Calculated properties

RPBE gives interstitial O at the (11-21)[1-100] symmetric tilt grain boundary in hcp Ti (one O atom per 0.25 nm² of boundary, pulled along its normal at 0 K with the lateral lattice held, 36-site bicrystal 5.1 Å across at its narrowest with boundaries 13 Å apart, strain counted from the clean bicrystal's length, tension positive) (remark: a lower structure of the boundary may exist; the cell's two boundaries interact; the boundary hardly binds this guest, so it's unlikely to reach this coverage) a normal stress under 18% tensile strain of 15.1 GPa and a normal stress under 21% tensile strain of 15.3 GPa.